DFT results

bare Ag(111) surface, etch step XeF2(g) → F (on 3 Ag) + XeF (on 2 Ag) (XeF2 breaking its Xe-F bond), 1.15 nm² supercell by RPBE//r²SCAN+rVV10 (remark: not checked against measurements) → ΔE_rxn (separated reactants → product) -0.86 eV
OH-terminated amorphous Ta2O5 (4.7 OH nm⁻²), reaction [C6H6N]* + MoCl5 → Cl* + [C6H6N]MoCl4 at a full inhibitor layer of aniline (bound by aniline + OH* → C6H6N* + H2O; 3.9 per nm²), less one molecule per cell,, surface cell area 1.27 nm² by r²SCAN+rVV10 (remark: not checked against measurements; one patch of a glass that a learned potential made; the separated products may be too high; the slab has a lower form) → reaction energy from the separated reactants to the separated products -0.33 eV
Ga-Zn-O in the amorphous phase (Ga:Zn at. ratio 1:5), Ga atom (neighbours O at 1.78, 1.81 and 1.89 Å; H at 1.66 Å; nearest metal Zn at 2.82 Å; 1.66 Å from the defect) at an O vacancy holding two H (charge 0; as two H on metals; the missing O was bonded to 2 Ga and 1 Zn; nearest metals Ga at 1.7 Å, Zn at 1.9 Å, Ga at 2.9 Å, Zn at 3.4 Å and Zn at 3.6 Å) by HSE06 on r²SCAN geometries (remark: such values missed their lab check; a learned potential made the glass; includes a lasting rearrangement of the glass) → ⁷¹Ga quadrupole coupling C_Q (eQV_zz/h) -23.4 MHz, quadrupolar asymmetry parameter ηQ 0.69
clean (110) surface of tungsten in comparison with amorphous SiO2 bearing 4.1 OH per square nanometer, initial uptake of methoxo(methyl)bis(methylcyclopentadienyl)hafnium after the inhibitor 3-hexyne (100 Pa; a full layer wherever it stays), partial pressure of the precursor: 10 Pa by transition-state theory on optB88-vdW//r²SCAN+rVV10 (no better than guessing on published processes) (remark: r2SCAN+rVV10 missed its lab check on sticking probabilities; first steps on ideal surfaces, not a film's selectivity; one patch of a glass that a learned potential made; the reference surface relaxed to a lower form; the slab has a lower form; this approach missed its lab check on selectivity; uptake on W(110) is rough) → log10 of the uptake rate ratio of W(110) to SiO2 at 150 °C -19.7, log10 of the uptake rate ratio of W(110) to SiO2 at 250 °C -17.5, log10 of the uptake rate ratio of W(110) to SiO2 at 350 °C -15.9
Ti in fcc Cu (at the Σ7 (321)[-111] STGB), substitutional solute on the Cu site, 1.05 atoms nm⁻² by LAK + Landauer transport (remark: the same calculation in r2SCAN missed its lab check on pure metals' clean boundaries; may not be converged) → change in specific resistance relative to the clean grain boundary 0.123 fΩ m², area-specific resistance 0.286 fΩ m², electron reflection coefficient R (mean) 24.6 %, area-normalized Landauer conductance 0.8607 ×10¹⁵ S/m²
TMS-functionalized α-cristobalite SiO2(101) with 2.4 O-TMS and 2.4 OH per nm², O atom (in C5H8O2; bonded to C, and to Si of the surface; accepting an H bond from O) of reacted acetylacetone (enol) (turned into C6H11O2 (with CH3 from the slab, on Si)), surface concentration Γ = 0.61 nm⁻² by PBEsol ΔSCF on r²SCAN+rVV10 geometries (remark: not checked against measurements; one of several forms of this termination; other products may be lower) → O 1s XPS chemical shift from O bound to C in gas-phase acetylacetone (Hacac) -0.65 eV
wurtzite GaN (space group P63mc), P on Ga's site, charge +2, C3v symmetry, local vibrational mode: the highest of 5, 2-fold degenerate by HSE06 at r²SCAN's lattice → mode frequency (harmonic) 817 cm-1
cubic Ir (space group Fm-3m, No. 225), tensile axis ∥ [100], all other σij = 0 by DFT (r2SCAN) → transverse strain ε⊥ orthogonal to [010] and the load under an applied tensile strain of 1% -0.3 %, transverse strain ε⊥ orthogonal to [010] and the load under an applied tensile strain of 2.5% -0.7 %, transverse strain ε⊥ orthogonal to [010] and the load under an applied tensile strain of 5% -1.2 %, transverse strain ε⊥ orthogonal to [010] and the load under an applied tensile strain of 7.5% -1.8 %, transverse strain ε⊥ orthogonal to [010] and the load under an applied tensile strain of 10% -2.3 %
an isolated pair of neutral Ga and Sn atoms, lowest electronic state found, relative to the separate atoms by scalar-relativistic r²SCAN (remark: not checked against measurements) → V(r = 2.2 Å) -1.343 eV, V(r = 2.4 Å) -2.096 eV
polar-oriented Al0.25Ga0.75N with Si3N4 overlayers, model's 54 Ga atoms bonded to four N in the Al0.25Ga0.75N in a stack by PBEsol on HSE06 geometries (remark: atoms' shifts narrowly missed their lab check; one small model of the interface) → mean initial-state Ga 2p core-level shift (CLS), referenced to the average BE inside the Al0.25Ga0.75N 0.04 eV, minimum gallium 2p binding energy shift excluding final-state effects, measured from the average line inside the Al0.25Ga0.75N -0.24 eV, maximum Ga 2p BE shift in the initial-state approximation, referenced to the mean BE inside the Al0.25Ga0.75N 0.67 eV
ZrSiO4 (space group I41/amd), P on Si's site, charge +1, atom: Zr with 8 O at 2.12 to 2.36 Å, 3.0 Å from the defect by PBEsol ΔSCF on r²SCAN geometries (remark: such values missed their lab check, which had only other elements) → ΔBE(Zr 3d) vs. defect-free bulk 0.41 eV
a free-standing (011) film of 8 cation layers cut from polar orthorhombic (Pca21) HfO2, polar axis c, with 1 H2O taken up on each face and 1 × (H⁺ taken off on the positive face and H⁺ added on the negative face) per 37 Å² cell by one-shot HSE06 on r²SCAN+rVV10 orbitals and geometries (remark: not checked against measurements) → γ_surf (mean of both faces, relative to the crystal and free H2O at 0 K) 0.8 J/m², energy with respect to the bulk monoclinic (P21/c) phase and isolated H2O at 0 K 308.4 meV per cation, energy of the parent bulk crystal relative to the bulk monoclinic (P21/c) phase 71.9 meV per cation